First-principles data

RhIrAl4 (space group P4/mmm), Ni substituting for Rh, 1 in 4 by DFT (r2SCAN) → electronic DOS in a window of about ±0.4 eV centered on the Fermi energy 0.314 states/eV per atom
tetragonal Ge2PdYZn (space group I-4m2, tetragonal), neutral Ge_Pd defect, supercell of 25 atoms by HSEsol → electronic DOS in a window of about ±0.4 eV centered on the Fermi energy 0.279 states/eV per atom
monoclinic PtSeTe (space group P21/m, monoclinic) by MVS → electronic DOS in a window of about ±0.4 eV centered on the Fermi energy 0.287 states/eV per atom
Pd4Ni2Ge2Si (space group Amm2) by DFT-PBEsol → electronic DOS in a window of about ±0.4 eV centered on the Fermi energy 0.278 states/eV per atom
rhombohedral GaRu2Sc4Zn (space group R-3m, rhombohedral), Ag_Zn defect, 1 out of 4 by r2SCAN+D3(BJ)-ATM → electronic DOS in a window of about ±0.4 eV centered on the Fermi energy 0.511 states/eV per atom
MgY2Sn9 (space group P4/mmm), neutral Y vacancy, 24-atom cell by DFT-PBEsol → electronic DOS in a window of about ±0.4 eV centered on the Fermi energy 0.508 states/eV per atom
monoclinic Hf3S4Te2 (space group C2/m, monoclinic), Bi_Hf defect (5-fold site), 1 out of 9 by HSE06+D3(BJ) (remark: doubtful: the average over energy may be far from the value at the Fermi level itself, and can even change the other way) → electronic DOS in a window of about ±0.4 eV centered on the Fermi energy 0.100 states/eV per atom
monoclinic AlAsGa3N3 (space group Pm, monoclinic), Hg_Ga defect (site 4 of 6), 1 out of 12 by hybrid DFT (HSE06) → electronic DOS in a window of about ±0.4 eV centered on the Fermi energy 0.036 states/eV per atom
tetragonal ordered YZn2Ga0.5Al1.5 (space group P-4m2, tetragonal), Hg_Ga defect, 1 out of 4 by DFT (LDA) → electronic DOS in a window of about ±0.4 eV centered on the Fermi energy 0.283 states/eV per atom
Hf6InN (space group R-3) by DFT (r2SCAN) → electronic DOS in a window of about ±0.4 eV centered on the Fermi energy 0.709 states/eV per atom
orthorhombic InNb12Sb3 (space group Pmmm, orthorhombic), neutral C_i defect, supercell of 32 atoms by DFT (LDA) (remark: doubtful: the average over energy may be far from the value at the Fermi level itself, and can even change the other way) → electronic DOS in a window of about ±0.4 eV centered on the Fermi energy 0.742 states/eV per atom
Cu2Sb-type manganese aluminum germanide (space group P4/nmm, tetragonal), Li_Ge defect, 1 out of 8 by hybrid DFT (HSE06) → electronic DOS in a window of about ±0.4 eV centered on the Fermi energy 0.334 states/eV per atom, spin polarisation in the vicinity of the Fermi level -31.08 %, cell spin magnetic moment 25.22 μB, largest local magnetic moment (spin contribution) 3.425 μB
tetragonal Al4Ca2GePd3 (space group P-4m2, tetragonal), Si_Al defect (site 3 of 3), doped with 25% silicon by DFT (r2SCAN) → electronic DOS in a window of about ±0.4 eV centered on the Fermi energy 0.419 states/eV per atom
orthorhombic ordered Ba0.5Ca0.5Pd5 (space group Pmmm, orthorhombic) by revTPSS → electronic DOS in a window of about ±0.4 eV centered on the Fermi energy 0.867 states/eV per atom
orthorhombic La2MgSi3Zn4 (space group C222, orthorhombic) by optB88-vdW → electronic DOS in a window of about ±0.4 eV centered on the Fermi energy 0.335 states/eV per atom
La2IrSn8 (space group Cmmm), Al substituting for Sn (site 2 of 3), 1 in 24 by hybrid DFT (HSE06) → electronic DOS in a window of about ±0.4 eV centered on the Fermi energy 0.318 states/eV per atom
Nb2W2Mo3C7 (space group P3m1), P substituting for C (site 1 of 7), 4.76% P by DFT (r2SCAN) → electronic DOS in a window of about ±0.4 eV centered on the Fermi energy 0.329 states/eV per atom
trigonal ordered W0.25Mo0.75Fe2 (space group P3m1, trigonal) by DFT (r2SCAN) → electronic DOS in a window of about ±0.4 eV centered on the Fermi energy 0.787 states/eV per atom, spin polarisation in the vicinity of the Fermi level -6.45 %, largest local magnetic moment (spin contribution) 2.737 μB
double perovskite Ba2CdO6Re, K_Ba defect, 1 out of 8 by DFT-PBEsol → electronic DOS in a window of about ±0.4 eV centered on the Fermi energy 0.461 states/eV per atom
ScZrPd6 (space group P4/mmm), Ti substituting for Zr, 1 in 4 by r2SCAN+rVV10 (remark: doubtful) → electronic DOS in a window of about ±0.4 eV centered on the Fermi energy 0.352 states/eV per atom
ZrPtGa (space group P-62c), Hf substituting for Zr, 1 in 12 by r2SCAN+SOC → electronic DOS in a window of about ±0.4 eV centered on the Fermi energy 0.333 states/eV per atom
Ca3TaNb3N8 (space group R-3m) by r2SCAN+SOC → electronic DOS in a window of about ±0.4 eV centered on the Fermi energy 0.245 states/eV per atom
triclinic I8NbO2Rb2V (space group P-1, triclinic) by rev-vdW-DF2 → electronic DOS in a window of about ±0.4 eV centered on the Fermi energy 0.349 states/eV per atom, spin polarisation in the vicinity of the Fermi level 28.61 %, largest local magnetic moment (spin contribution) 0.634 μB, alloy formation enthalpy from the C2/m parent compounds RbVOI4 and RbNbOI4 6.752 meV per atom
tetragonal PdRh3 (space group P4/mmm, tetragonal), Ir_Rh defect (next to 12 Rh), 1 out of 24 by hybrid DFT (HSE06) → electronic DOS in a window of about ±0.4 eV centered on the Fermi energy 1.013 states/eV per atom